| Compound | Space group | System | Functional | Remark | Work function Φ [eV] |
|---|---|---|---|---|---|
| Heusler MnNi2Ge | Fm-3m | (110) surface, 4.1 Å film | DFT (LDA) | - | 4.2 |
| Al2Cu | - | thin (101)-oriented layer, about 8 Å thick, with Ru for the outermost Cu | DFT-PBE | - | 4.6 |
| (11-20)-oriented WC-type tantalum arsenide surface | - | 11.8 Å film | DFT-PBE | - | 4.3 |
| Sr2N (strontium subnitride) | #166 | (11-20)-oriented surface, 9.5 Å film | DFT-PBEsol | - | 2.3 |
| (110)-oriented Fe2PdPt surface | #47 | 4.3 Å film | DFT-PBEsol | - | 5.0 |
| (110)-oriented Al2CoNi surface | #123 | 8.0 Å film | DFT-PBEsol | - | 4.9 |
| (10-10)-oriented CHf2O surface | #166 | 3.7 Å film | DFT-PBEsol | - | 3.8 |
| FePS3 (iron phosphorus trisulfide) | - | 2D form | LAK | doubtful | 5.0 |
| Nb3Sn (niobium-tin) | #221 | (111)-oriented surface, 4.8 Å film | DFT-PBE | - | 4.2 |
| (0001)-oriented β-tin nitride surface | - | 5.2 Å film | DFT-PBE | - | 5.8 |
| (001)-oriented MnP-type cobalt monophosphide surface | - | 13.7 Å film | DFT-PBE | - | 4.8 |
| (100)-oriented Cu3Ti-type Cu3Sn surface | - | 8.5 Å film | DFT-PBEsol | - | 4.7 |
| 1T-titanium diselenide | #164 | 2D form, 3 layers | PBE+D3(BJ) | - | 5.3 |
| LaB12 | Fm-3m | (001) surface, 7.6 Å film | PBE+rVV10L | - | 4.7 |
| (100)-oriented Ge4TaW surface | #65 | 9.4 Å film | WC | - | 4.2 |
| La (lanthanum) | - | thin (10-10)-oriented layer, about 10 Å thick, with Li for the outermost La | r²SCAN+rVV10 | - | 3.3 |